Task: estimate the HSE06 on r²SCAN geometries result for an O atom (bonded to 1 In, 1 Ga and 1 Zn; 3.10 Å from the defect) at an O vacancy (charge 0; the missing O was bonded to 1 In, 1 Ga and 2 Zn; nearest metals Ga at 1.5 Å, Zn at 1.5 Å, In at 2.2 Å, Zn at 2.5 Å and Zn at 3.6 Å) in melt-quenched amorphous InGaZnO₄ (quench rate 3 K/ps) (remark: such values missed their lab check; a learned potential made the glass).
Answer: ¹⁷O quadrupolar coupling constant C_Q 4.65 MHz

Task: estimate the DFT (r2SCAN) result for an O atom (bonded to 2 In, 1 Ga and 1 Zn at 1.90 to 2.27 Å) in In-Ga-Zn oxide (amorphous, 1:1:2 metal atomic ratio) (pristine structure from quench run 5) (remark: such values missed their lab check; a learned potential made the glass).
Answer: ¹⁷O quadrupolar coupling constant C_Q 2.81 MHz and asymmetry η_Q of the quadrupole coupling tensor 0.89

Task: estimate the HSE06 on r²SCAN geometries result for an O atom (bonded to 1 Ga and 3 Zn; 3.46 Å from the defect) at an O vacancy (charge +2; the missing O was bonded to 1 In, 1 Ga and 1 Zn; nearest metals Zn at 2.0 Å, Ga at 2.5 Å, In at 2.5 Å, Zn at 3.2 Å and Ga at 3.6 Å) in In-Ga-Zn oxide (amorphous, 4:2:3 metal atomic ratio) (remark: such values missed their lab check; a learned potential made the glass; the sign means little, as η is near 1).
Answer: ¹⁷O quadrupolar coupling constant C_Q 3.18 MHz

Task: estimate the LAK on r²SCAN geometries result for an O atom (bonded to 2 In and 1 Zn; to 2 In and 2 Zn without the defect; 2.28 Å from the defect) at an O vacancy holding one H (charge +1; as H on metal; the missing O was bonded to 1 In, 1 Ga and 1 Zn; nearest metals Zn at 1.8 Å, Ga at 2.0 Å, In at 2.7 Å, Zn at 3.3 Å and Zn at 3.4 Å) in In-Ga-Zn oxide (amorphous, 5:1:6 metal atomic ratio) (remark: such values missed their lab check; a learned potential made the glass).
Answer: ¹⁷O quadrupolar coupling constant C_Q 4.71 MHz

Task: estimate the r²SCAN with semicore states result for an O atom (bonded to 1 In, 1 Ga and 2 Zn at 1.85 to 2.28 Å) in In-Ga-Zn oxide (amorphous, 1:4:1 metal atomic ratio) (pristine structure from quench run 1) (remark: such values missed their lab check; a learned potential made the glass).
Answer: ¹⁷O quadrupolar coupling constant C_Q -3.12 MHz

Q: What does LAK on r²SCAN geometries give for an O atom (bonded to 2 Ga and 2 Zn; 3.34 Å from the defect) at an O vacancy holding one H (charge -1; as H on metal; the missing O was bonded to 3 Ga; nearest metals Ga at 1.4 Å, In at 2.1 Å, Zn at 2.4 Å, Ga at 3.3 Å and Ga at 3.4 Å) in amorphous In-Ga-Zn oxide (In:Ga:Zn = 1:3:2) (remark: such values missed their lab check; a learned potential made the glass; metals trap two of the electrons, and in HSE06 such forms are almost never as stable as charge +1)?
A: The ¹⁷O quadrupolar coupling constant C_Q is 3.21 MHz.

Q: What does LAK on r²SCAN geometries give for an O atom (bonded to 2 Ga and 1 Zn; 3.18 Å from the defect) at an O vacancy (charge 0; the missing O was bonded to 2 Ga and 1 Zn; nearest metals Zn at 1.6 Å, Ga at 1.6 Å, Ga at 2.7 Å, Zn at 3.7 Å and Ga at 3.7 Å) in a-Ga-Zn-O (cation ratio Ga:Zn = 1:1) (remark: such values missed their lab check; a learned potential made the glass)?
A: The ¹⁷O quadrupolar coupling constant C_Q is 5.23 MHz.

Q: What does DFT (r2SCAN) give for an O atom (bonded to 3 In and 1 Zn; 2.22 Å from the defect) at an O vacancy (charge +2; the missing O was bonded to 3 In; nearest metals In at 2.3 Å, In at 2.5 Å, In at 3.0 Å, In at 3.2 Å and In at 3.5 Å) in In-Ga-Zn oxide (amorphous, 10:1:1 metal atomic ratio) (remark: such values missed their lab check; a learned potential made the glass)?
A: The ¹⁷O quadrupolar coupling constant C_Q is 2.75 MHz and the asymmetry η_Q of the quadrupole coupling tensor is 0.81.

Q: What does DFT (r2SCAN) give for an O atom (bonded to 3 In; 3.03 Å from the defect) at an O vacancy holding one H (charge +1; as H on metal; the missing O was bonded to 3 In and 1 Ga; nearest metals In at 2.0 Å, Ga at 2.0 Å, In at 2.7 Å, In at 3.3 Å and Ga at 3.6 Å) in amorphous In-Ga-Zn oxide (In:Ga:Zn = 2:1:1) (remark: such values missed their lab check; a learned potential made the glass)?
A: The ¹⁷O quadrupolar coupling constant C_Q is 5.27 MHz and the asymmetry η_Q of the quadrupole coupling tensor is 0.72.

Q: What does HSE06 on r²SCAN geometries give for an O atom (bonded to 1 In and 3 Zn at 1.97 to 2.06 Å) in a-In-Zn-O (cation ratio In:Zn = 1:5) (pristine structure from quench run 1) (remark: such values missed their lab check; a learned potential made the glass; the sign means little, as η is near 1)?
A: The ¹⁷O quadrupolar coupling constant C_Q is -2.42 MHz.

Q: What does DFT (r2SCAN) give for an O atom (bonded to 4 Ga; to 3 Ga without the defect; 2.58 Å from the defect) at interstitial H (charge -1; as H on metal; nearest metals Ga at 1.6 Å, Ga at 2.5 Å, Ga at 2.6 Å, Ga at 2.8 Å and Ga at 3.7 Å) in Ga₂O₃ (amorphous) (remark: such values missed their lab check; a learned potential made the glass; usually not the lowest form at this charge; includes a lasting rearrangement of the glass)?
A: The ¹⁷O quadrupolar coupling constant C_Q is 2.47 MHz and the asymmetry η_Q of the quadrupole coupling tensor is 0.71.

Task: estimate the HSE06 on r²SCAN geometries result for an O atom (bonded to 3 Ga; 2.77 Å from the defect) at interstitial H (charge -1; as a hydroxyl; nearest metals Ga at 2.4 Å, Ga at 2.6 Å, Ga at 2.6 Å, Ga at 2.8 Å and Zn at 2.8 Å) in a-Ga-Zn-O (cation ratio Ga:Zn = 5:1) (remark: such values missed their lab check; a learned potential made the glass; it may ionize in a larger cell; metals trap two of the electrons, and in HSE06 such forms are almost never as stable as charge +1; includes a lasting rearrangement of the glass; the sign means little, as η is near 1).
Answer: ¹⁷O quadrupolar coupling constant C_Q 3.83 MHz

Task: estimate the HSE06 on r²SCAN geometries result for an O atom (bonded to 1 In, 1 Ga and 1 Zn; 2.56 Å from the defect) at an O vacancy holding two H (charge 0; as two H on metals; the missing O was bonded to 1 In and 3 Zn; nearest metals Zn at 1.9 Å, Zn at 2.1 Å, Zn at 2.3 Å, In at 2.6 Å and Zn at 3.1 Å) in In-Ga-Zn oxide (amorphous, 1:1:4 metal atomic ratio) (remark: such values missed their lab check; a learned potential made the glass).
Answer: ¹⁷O quadrupolar coupling constant C_Q 2.74 MHz

Task: estimate the DFT (r2SCAN) result for an O atom (bonded to 3 In and 1 Ga at 1.89 to 2.64 Å) in amorphous In-Ga-Zn oxide (In:Ga:Zn = 3:1:2) (defect-free, quenched sample 5) (remark: such values missed their lab check; a learned potential made the glass).
Answer: ¹⁷O quadrupolar coupling constant C_Q 3.68 MHz and asymmetry η_Q of the quadrupole coupling tensor 0.48

Q: What does HSE06 on r²SCAN geometries give for an O atom (bonded to 3 Ga; 3.49 Å from the defect) at an O vacancy (charge +2; the missing O was bonded to 3 Ga; nearest metals Ga at 2.5 Å, Ga at 2.6 Å, Ga at 2.8 Å, Zn at 3.5 Å and Ga at 3.6 Å) in In-Ga-Zn oxide (amorphous, 1:2:1 metal atomic ratio) (remark: such values missed their lab check; a learned potential made the glass; includes a lasting rearrangement of the glass)?
A: The ¹⁷O quadrupolar coupling constant C_Q is 5.79 MHz.

Q: What does LAK on r²SCAN geometries give for an O atom (bonded to 3 In and 1 Zn at 2.03 to 2.34 Å) in In-Ga-Zn oxide (amorphous, 5:1:3 metal atomic ratio) (pristine structure from quench run 4) (remark: such values missed their lab check; a learned potential made the glass; the sign means little, as η is near 1)?
A: The ¹⁷O quadrupolar coupling constant C_Q is 1.32 MHz.

Q: What does DFT (r2SCAN) give for an O atom (bonded to 2 Ga and 1 Zn; 3.94 Å from the defect) at an O vacancy holding two H (charge 0; as two H on metals; the missing O was bonded to 1 In, 1 Ga and 1 Zn; nearest metals Ga at 2.2 Å, Zn at 2.2 Å, In at 2.3 Å, Zn at 3.3 Å and Zn at 3.5 Å) in In-Ga-Zn oxide (amorphous, 1:3:6 metal atomic ratio) (remark: such values missed their lab check; a learned potential made the glass)?
A: The ¹⁷O quadrupolar coupling constant C_Q is 5.76 MHz and the asymmetry η_Q of the quadrupole coupling tensor is 0.58.

Task: estimate the HSE06 on r²SCAN geometries result for an O atom (bonded to 4 In at 2.20 to 2.51 Å) in In-Ga-Zn oxide (amorphous, 3:1:1 metal atomic ratio) (pristine structure from quench run 2) (remark: such values missed their lab check; a learned potential made the glass).
Answer: ¹⁷O quadrupolar coupling constant C_Q 1.34 MHz

Task: estimate the LAK on r²SCAN geometries result for an O atom (bonded to 3 Ga; 2.91 Å from the defect) at an O vacancy (charge +2; the missing O was bonded to 3 Ga; nearest metals Ga at 2.1 Å, Ga at 2.6 Å, Ga at 2.7 Å, Ga at 3.1 Å and Ga at 3.4 Å) in a-In-Ga-O (cation ratio In:Ga = 1:5) (remark: such values missed their lab check; a learned potential made the glass; includes a lasting rearrangement of the glass).
Answer: ¹⁷O quadrupolar coupling constant C_Q 6.44 MHz

Q: What does LAK on r²SCAN geometries give for an O atom (bonded to 2 In and 1 Zn; 3.99 Å from the defect) at an O vacancy (charge +2; the missing O was bonded to 2 In and 1 Zn; nearest metals In at 2.0 Å, In at 2.1 Å, Zn at 2.8 Å, Zn at 3.3 Å and Zn at 3.5 Å) in a-In-Zn-O (cation ratio In:Zn = 1:1) (remark: such values missed their lab check; a learned potential made the glass)?
A: The ¹⁷O quadrupolar coupling constant C_Q is 4.76 MHz.

Q: What does HSE06 on r²SCAN geometries give for an O atom (bonded to 2 In and 1 Ga; 2.42 Å from the defect) at an O vacancy holding two H (charge +2; as one H on metal and a hydroxyl; the missing O was bonded to 1 In and 3 Zn; nearest metals Zn at 1.7 Å, Zn at 2.2 Å, Zn at 2.2 Å, In at 2.5 Å and Zn at 3.0 Å) in In-Ga-Zn oxide (amorphous, 2:1:3 metal atomic ratio) (remark: such values missed their lab check; a learned potential made the glass)?
A: The ¹⁷O quadrupolar coupling constant C_Q is 5.14 MHz.

Task: estimate the LAK on r²SCAN geometries result for an O atom (of a hydroxyl; neighbours In at 2.07 Å (which has 4 O), In at 2.18 Å (5 O); H at 0.981 Å; 0.98 Å from the defect) at interstitial H (charge +1; as a hydroxyl; nearest metals In at 2.6 Å, In at 2.7 Å, Ga at 2.8 Å, In at 2.8 Å and Ga at 2.9 Å) in a-In-Ga-O (cation ratio In:Ga = 1:1) (remark: such values missed their lab check; a learned potential made the glass; the sign means little, as η is near 1).
Answer: ¹⁷O quadrupolar coupling constant C_Q -5.43 MHz and asymmetry η_Q of the quadrupole coupling tensor 0.93

Task: estimate the HSE06 on r²SCAN geometries result for an O atom (bonded to 1 In and 2 Ga; 3.18 Å from the defect) at an O vacancy holding one H (charge +1; as H on metal; the missing O was bonded to 3 In and 1 Ga; nearest metals In at 2.1 Å, In at 2.4 Å, In at 2.5 Å, Ga at 3.2 Å and Ga at 3.4 Å) in amorphous In-Ga oxide (In:Ga = 3:1) (remark: such values missed their lab check; a learned potential made the glass; includes a lasting rearrangement of the glass).
Answer: ¹⁷O quadrupolar coupling constant C_Q 5.88 MHz

Q: What does HSE06 on r²SCAN geometries give for an O atom (bonded to 1 In, 2 Ga and 1 Zn; 3.29 Å from the defect) at interstitial H (charge -1; as a hydroxyl; nearest metals Ga at 2.6 Å, In at 2.6 Å, Ga at 2.6 Å, In at 2.7 Å and Ga at 3.1 Å) in In-Ga-Zn oxide (amorphous, 2:2:1 metal atomic ratio) (remark: such values missed their lab check; a learned potential made the glass; it may ionize in a larger cell; metals trap two of the electrons, and in HSE06 such forms are almost never as stable as charge +1)?
A: The ¹⁷O quadrupolar coupling constant C_Q is 3.85 MHz.